Compound  Symmetry  System  Method  Remark  Result
CH3C(C)C(CH2)CH3 adsorbed on the Ru (0001) facet  -  -  RPBE//rev-vdW-DF2  the same calculation in rev-vdW-DF2 missed its lab check  ΔE_form (ref. CH4(g) and H2(g)) 6.05 eV
an isolated pair of neutral H and Mg atoms  -  lowest electronic state found, positive if the Mg end is positive  scalar-relativistic r2SCAN  -  μ(R = 0.6 Å) -0.48 D; μ(R = 0.7 Å) -0.46 D; μ(R = 0.8 Å) -0.40 D; μ(R = 0.9 Å) -0.31 D; μ(R = 1 Å) -0.19 D; μ(R = 1.1 Å) -0.04 D
Cu (111), bare  -  reaction Ru(EtCp)2 → Ru(EtCp)* + EtCp* (Ru(EtCp)2 = bis(ethylcyclopentadienyl)ruthenium) at a full inhibitor layer of iodoethane (bound by EtI → C2H5* + I*; 2.7 per nm²), 1.48 nm² surface unit cell, gas-phase pressure of 10 Pa  transition-state theory on optB88-vdW//r2SCAN+rVV10  not checked against measurements; a surface atom is drawn up, over an unknown barrier; from a constrained structure, not a true saddle; with estimated vibrations  log10 of the forward rate constant from the adsorbed state (s⁻¹) at 250 °C -12.7
wurtzite AlN with Zn on 8.33% of the cation sites and Si on 8.33% of the cation sites  -  (0001) film at 0% biaxial strain, one quasi-random Al40Zn4Si4N48 cell  LDA  not checked against measurements  a-axis length 3.084 Å; c-axis length 4.957 Å
gaseous MoOCl2  -  at 10 Pa with 100 Pa N2 as the bath gas  unimolecular rate theory on r2SCAN-D4//PBE0-D3(BJ)  the same calculation in ωB97M-V missed its lab check on main-group rates  log10 of the upper limit to the total single-step unimolecular decomposition rate in s⁻¹ at 100 °C -46.4; log10 of the upper limit to the total single-step unimolecular decomposition rate in s⁻¹ at 200 °C -33.9; log10 of the upper limit to the total single-step unimolecular decomposition rate in s⁻¹ at 300 °C -25.8; log10 of the upper limit to the total single-step unimolecular decomposition rate in s⁻¹ at 400 °C -20.2
α-cristobalite SiO2(101) surface with 4.9 single silanols/nm²  -  etch step (*O)3SiF + CF4(g) → (*O)2SiF2 + *OCF3 (CF4 breaking the Si-O back bond), simulation box with 1.63 nm² in-plane area  r2SCAN+rVV10  -  bond length d_Si–F in the product for the bond formed in the reaction 1.56 Å; bond length d_O–C in the product for the bond formed in the reaction 1.35 Å
N at the coincidence interface of Mo(110) with TiN(001)  -  one solute atom per 0.84 nm², matched at 12:10 surface cells, rotated by 26.2°, TiN strained by -1.9% and -4.1%  r2SCAN  this method missed its lab check; an idealized interface, with no sites tried inside the TiN; the fracture surfaces are metastable  change in Griffith work of interfacial separation per solute atom (Rice-Wang, negative if embrittling), solute on the TiN fracture surface 2.96 eV; solute-induced change in the work of separation per unit area, with the solute left on the TiN fracture surface 0.56 J m-2
gas-phase reaction Pt(acac)2 → Pt(acac) + acac  -  acac: acetylacetonate  RPBE//PBE0-D3(BJ)  not checked against measurements  ΔH_298K of reaction 393.7 kJ/mol
gas-phase dissociative ionization e⁻ + n-C3F7OCH3 → CH3OCF2CFCF3⁺ (rearranged) + F + 2 e⁻  -  parent molecule: heptafluoropropyl methyl ether  PBE0-D3(BJ)//ωB97X-D3(BJ)  -  thermodynamic energy threshold E_thr at 0 K 12.45 eV
amorphous multicomponent oxide with In, Ga and Zn cations in a mole ratio of 3:1:2  -  O atom (bonded to 3 Ga and 1 Zn; to 1 In and 2 Ga without the defect; 2.58 Å from the defect) at an O vacancy holding two H (charge 0; as two H on metals; the missing O was bonded to 1 In, 1 Ga and 2 Zn; nearest metals Zn at 1.9 Å, Ga at 1.9 Å, Zn at 2.2 Å, In at 2.8 Å and Ga at 3.4 Å)  r2SCAN  not checked against measurements; a learned potential made the glass; with the core hole its sign may differ  initial-state O 1s core-level binding energy shift relative to the O average in the defect-free film 0.13 eV; initial-state O 1s core-level shift (CLS) from the same atom's binding energy in the pristine structure -0.34 eV
InGaZnO4 in a low-density amorphous state at 4.75 g/cm³  -  O atom (of a hydroxyl; neighbours Ga at 2.07 Å (which has 5 O), Zn at 2.15 Å (4 O), In at 2.46 Å (5 O); H at 0.970 Å; 0.97 Å from the defect) at interstitial H (charge -1; as a hydroxyl; nearest metals Ga at 2.4 Å, Zn at 2.6 Å, In at 2.8 Å, Zn at 3.3 Å and Zn at 3.4 Å)  LAK ΔSCF on r2SCAN geometries  a learned potential made the glass; metals trap two of the electrons, and in HSE06 such forms are almost never as stable as charge +1; includes a lasting rearrangement of the glass; without the cell's charged background, about 0.2 eV higher per unit of positive charge  O 1s BE shift vs. mean O BE of the defect-free film 1.47 eV
a-SiCN:H with 39 at.% H (modeled as Si36N22C28H54)  -  reaction Si-C + HBr → Si-Br + H-C of one molecule with one Si-C bond, at one 1.87 Å bond picked for a low product, with the attacked Si bonded to 1 H, 1 N and 2 C, and the leaving C to 4 Si at angles of 104°, 108° and 129° to the bond  PBE0-D3(BJ) on r2SCAN+rVV10 geometries  the glass is a bond-switching model; the highest of 2 saddles  theoretical electronic gap of the cell at k = 0 in the transition state (TS) 5.54 eV
near-interface regular oxygen atom, a-HfO2 on a-InGaZn4O7  -  1.8 Å into the amorphous HfO2 from interface 1, total charge +1, reaction: O-H → H on another O, sought towards the channel's middle  HSE06  one path at one site in one model; not checked against measurements  forward activation energy 0.34 eV; reverse barrier 0.37 eV; total-energy change from initial to final state -0.03 eV
La,P-codoped polar orthorhombic Hf0.5Zr0.5O2 (Pca2₁) with 6.25% La and 6.25% P on the cation sites  -  σ = 0, single SQS configuration, Hf14Zr14La2P2O64  r2SCAN+rVV10  the polar phase is strongly distorted; a more distorted form of the stress-free polar phase is lower  effective coordination number of La 6.7; average bond length of La 2.380 Å; effective coordination number of Hf 6.2; average bond length of Hf 2.114 Å; effective coordination number of Zr 6.4; average bond length of Zr 2.141 Å
ScF3(100) at its fivefold site  -  reaction Sc* + 3 F* + H(Me2amd)(g) → Sc vacancy + ScF2(Me2amd)(g) + HF(g) (Me2amd = N,N'-dimethylacetamidinate) at a top Sc atom (originally bonded to 5 F), 1.62 nm² cell  ωB97M-V//r2SCAN+rVV10  r2SCAN+rVV10 missed its lab check on which materials etch; the vacancy's form may be peculiar to r2SCAN+rVV10  overall reaction energy, normalized per atom removed 5.34 eV
aniline adsorbed on fluorinated monoclinic HfO2(001), with 7.6 bridging F per nm²  -  molecularly adsorbed at 0.95 per nm²  RPA@PBEsol//r2SCAN+rVV10  not checked against measurements; one of several forms of this termination; the surface is metastable, as it has a lower form  E_ads (negative for stable adsorption) -1.53 eV
hydrogen-free silicon oxycarbide glass with 9 atomic percent carbon (simulated as Si42C10O64)  -  reaction Si-C + H2 → Si-H + H-C of one molecule with one Si-C bond, for cleavage of one typical Si–C bond of length 1.89 Å, Si center bound to 2 O and 2 C, departing C bound to 4 Si, angles at C of 84°, 103° and 112° to the bond  PBE0-D3(BJ) on r2SCAN+rVV10 geometries  not checked against measurements; the glass is a bond-switching model  initial-state energy (molecule next to the bond) referenced to the free gas and the bare glass 0.22 eV
dissociation of TaOCl into TaCl and O in the gas phase  -  -  B2GP-PLYP-D3(BJ)//ωB97X-D3(BJ)  not checked against measurements; a ground state's spin is unsure; lacks the spin-orbit correction; spin-contaminated  D_0 8.41 eV
initially clean α-Al2O3(0001) surface with 10.2 O atoms per nm² each replaced by 2 F  -  periodic surface cell, 1.37 nm² in area  HSE06//r2SCAN+rVV10  a rebuilt layer, which a real surface needn't reach  vacuum potential energy step change from the unmodified surface, relative to the deep-slab potential 3.03 eV
hydroxylated anatase TiO2(001) (4.7 terminal OH per nm²) with adsorbed HfBr4  -  molecularly adsorbed at 0.78 per nm²  r2SCAN+rVV10  distant slab atoms move, so it may depend on the cell's size; the real surface's reconstruction is left out  shortest Br-Ti bond length between adsorbate and surface 2.57 Å; shortest Hf-O bond length between adsorbate and surface 2.08 Å; largest change in Br-Hf bond length on adsorption 0.427 Å
Pmmn Cu3Al(100) with one adsorbed N atom per cell  -  92 Å² surface cell, with the a axis shorter than b  PBEsol + Boltzmann transport  the same calculation in r2SCAN missed its lab check on pure metals  diffuse scattering fraction 1 - p (0 for specular scattering) 0.544; one surface's contribution to (ρ − ρ_0)d in a thick film, averaged over all current directions 8.78 μΩ cm nm; excess resistivity × film thickness per surface, thick-film limit, for current flow along [001] 8.09 μΩ cm nm; excess resistivity × film thickness per surface, thick-film limit, for current flow along [010] 9.47 μΩ cm nm; diffuse-scattering cross-section of a single defect 40.9 Å²; defect-induced increase in the resistivity-thickness product, scaled to a defect density of 1 nm⁻² 6.59 μΩ cm nm
Si (elemental silicon)  Fd-3m, cubic  Pt_Si at the 30° Shockley partial, Burgers vector 1/6⟨112⟩, line along ⟨110⟩, glide plane (111), core structure: glide set, with its core atoms paired along the line, one defect per 15.4 Å of line  r2SCAN  -  shortest interatomic distance from Pt in the bulk crystal (charge state 0) 2.33 Å; Löwdin atomic charge on Pt in the bulk (q = 0) 0.39 e; V_rel in bulk (charge state 0) -2.2 Å^3
substitutional As at the Si site 4.4 Å below the Co/Si-terminated CoSi(100) surface  -  -  rev-vdW-DF2  this method missed its lab check on pure metals; the clean slab may be magnetic  substitutional impurity formation energy (μ_As set by gaseous AsH3 minus 3/2 H2, μ_Si by bulk solid Si) 0.58 eV
isolated neutral Pd–Ag diatomic system  -  spin treatment: unrestricted, state: lowest found  scalar-relativistic ωB97M-V  unlike r2SCAN's  twice the total spin projection (2S_z) at 1 Å 3